| Crystal | Symmetry | Case | Method | Remark | Result |
|---|---|---|---|---|---|
| Sn2MoS2Se4 | No. 164 | at p = 1.5 GPa | rev-vdW-DF2 | - | average volume per atom 22 Å³/atom |
| GaAlInScO6 | No. 146 | biaxially strained by -2.25% in the (0001) plane, cell otherwise fixed | PBEsol | - | average nearest-neighbor distance ⟨d_NN⟩ 1.920 Å; smallest first-neighbour distance of gallium 1.923 Å; longest center-to-vertex distance in the Ga coordination polyhedron 2.041 Å |
| TiTaSi2 | No. 65 | - | PBEsol | without LO-TO splitting | highest Γ-point phonon frequency 381 cm-1 |
| L12 Fe3Pd | - | ferromagnetically ordered | r2SCAN+rVV10 | - | DOS within ~0.4 eV of E_F 0.896 states/eV per atom; spin polarisation near the Fermi level -73.51 %; maximum local spin moment 3.030 μB |
| PtFe6Mn | No. 65 | at p = 3 GPa | PBE | - | a 5.795 Å; b-axis length 11.54 Å; c lattice constant 2.871 Å; theoretical density 10.12 g/cc; average nearest-neighbor distance ⟨d_NN⟩ 2.462 Å; smallest first-neighbour distance of manganese 2.486 Å |
| CoGe | No. 194 | - | PBEsol | - | ΔH_f 0.2 eV/atom |
| NaOH | No. 57 | - | PBEsol | - | computed direct gap E_g,dir 3.397 eV |
| Zn2CdCaO4 | No. 38 | biaxially strained by +3% in the (010) plane, cell otherwise fixed | GW (G0W0@PBE) | - | computed bandgap 1.5 eV |
| antifluorite Li2Te | - | at p = 1 GPa | B3LYP | - | computed bandgap 4.3 eV |
| RbGaCuN2 | P-4m2 | +1% uniaxial strain along [001] | LDA | - | DOS within ~0.2 eV of E_F 0.780 states/eV per atom; strain energy per atom 0.294 meV atom⁻¹ |
| W3Ta4ZrC8 | No. 160 | under biaxial strain of -2.4% in the (0001) plane | PBEsol | - | average volume per atom 11 Å³/atom |
| SiGe3O8 | C2 | - | PBEsol | - | computed bandgap 3.7 eV |